Computed values

Q: What does HSE06 + Boltzmann transport with a constant relaxation time give for ScPtGa in Pnma (structure optimized with r2SCAN, axes chosen so that c > a > b) (remark: the same calculation in r2SCAN missed its lab check on Hall coefficients for a constant mean free path; a component's sign depends on the scattering that is assumed; so anisotropic that a polycrystal's value can lie far from the mean)?
A: The ordinary Hall coefficient R0 at 295 K in a weak field parallel to a (negative for electron-like carriers) is 5.94 ×10⁻¹⁰ m³/C, the ordinary Hall coefficient for B ∥ b and ωcτ ≪ 1 at 295 K (RH < 0 for electrons) is 1.98 ×10⁻¹⁰ m³/C, the low-field ordinary Hall coeff. (295 K, B ∥ c, n-type negative) is 1.46 ×10⁻¹⁰ m³/C and the orientationally averaged weak-field ordinary Hall coefficient at 295 K is 3.13 ×10⁻¹⁰ m³/C.

Task: estimate the r2SCAN + Boltzmann transport with a constant relaxation time result for RhSn2 in Cmce (r2SCAN-relaxed structure, b < c < a) (remark: this method missed its lab check on Hall coefficients for a constant mean free path; so anisotropic that a polycrystal's value can lie far from the mean).
Answer: ordinary Hall coefficient R0 at 295 K in a weak field parallel to a (negative for electron-like carriers) -2.12 ×10⁻¹⁰ m³/C, ordinary Hall coefficient for B ∥ b and ωcτ ≪ 1 at 295 K (RH < 0 for electrons) 7.69 ×10⁻¹⁰ m³/C, low-field ordinary Hall coeff. (295 K, B ∥ c, n-type negative) 5.71 ×10⁻¹⁰ m³/C and orientationally averaged weak-field ordinary Hall coefficient at 295 K 3.76 ×10⁻¹⁰ m³/C

Task: estimate the r2SCAN+SOC + Boltzmann transport with a constant mean free path result for TiIrSi in Pnma (r2SCAN structure, axes b < a < c) (remark: the same calculation in r2SCAN missed its lab check; a component's sign depends on the scattering that is assumed).
Answer: ordinary Hall coefficient R0 at 295 K in a weak field parallel to a (negative for electron-like carriers) -1.41 ×10⁻¹⁰ m³/C, ordinary Hall coefficient for B ∥ b and ωcτ ≪ 1 at 295 K (RH < 0 for electrons) -0.669 ×10⁻¹⁰ m³/C, low-field ordinary Hall coeff. (295 K, B ∥ c, n-type negative) -1.63 ×10⁻¹⁰ m³/C and orientationally averaged weak-field ordinary Hall coefficient at 295 K -1.24 ×10⁻¹⁰ m³/C

Task: estimate the LAK + Boltzmann transport with a constant relaxation time result for Y3Os in Pnma (r2SCAN structure, axes c < a < b) (remark: the same calculation in r2SCAN missed its lab check on Hall coefficients for a constant mean free path).
Answer: ordinary Hall coefficient R0 at 295 K in a weak field parallel to a (negative for electron-like carriers) -3.23 ×10⁻¹⁰ m³/C, ordinary Hall coefficient for B ∥ b and ωcτ ≪ 1 at 295 K (RH < 0 for electrons) -10.8 ×10⁻¹⁰ m³/C, low-field ordinary Hall coeff. (295 K, B ∥ c, n-type negative) -0.946 ×10⁻¹⁰ m³/C and orientationally averaged weak-field ordinary Hall coefficient at 295 K -5.01 ×10⁻¹⁰ m³/C

Q: What does r2SCAN + Boltzmann transport with a constant mean free path give for Zr5GaSn3 in P63/mcm (geometry optimized at the r²SCAN level) (remark: this method missed its lab check; the mean Hall coefficient's sign depends on the scattering that is assumed; may not be converged; the bands' parts of the mean Hall coefficient nearly cancel, so unequal scattering could change even its sign; so anisotropic that a polycrystal's value can lie far from the mean)?
A: The ordinary Hall coefficient R0 at 295 K in a weak field parallel to a (negative for electron-like carriers) is -0.893 ×10⁻¹⁰ m³/C, the low-field ordinary Hall coeff. (295 K, B ∥ c, n-type negative) is -0.387 ×10⁻¹⁰ m³/C and the orientationally averaged weak-field ordinary Hall coefficient at 295 K is -0.725 ×10⁻¹⁰ m³/C.

Q: What does HSE06 + Boltzmann transport with a constant relaxation time give for Mg2Tl in P-62m (geometry optimized at the r²SCAN level) (remark: the same calculation in r2SCAN missed its lab check on Hall coefficients for a constant mean free path; a component's sign depends on the scattering that is assumed)?
A: The ordinary Hall coefficient R0 at 295 K in a weak field parallel to a (negative for electron-like carriers) is 1.03 ×10⁻¹⁰ m³/C, the low-field ordinary Hall coeff. (295 K, B ∥ c, n-type negative) is 1.28 ×10⁻¹⁰ m³/C and the orientationally averaged weak-field ordinary Hall coefficient at 295 K is 1.11 ×10⁻¹⁰ m³/C.

Task: estimate the r2SCAN+SOC + Boltzmann transport with a constant relaxation time result for TiRh3 in Pm-3m (r2SCAN structure) (remark: the same calculation in r2SCAN missed its lab check on Hall coefficients for a constant mean free path).
Answer: weak-field ordinary Hall coefficient at 295 K 2.07 ×10⁻¹⁰ m³/C

Task: estimate the r2SCAN+SOC + Boltzmann transport with a constant mean free path result for ScPd in Pm-3m (geometry optimized at the r²SCAN level) (remark: the same calculation in r2SCAN missed its lab check).
Answer: weak-field ordinary Hall coefficient at 295 K -0.422 ×10⁻¹⁰ m³/C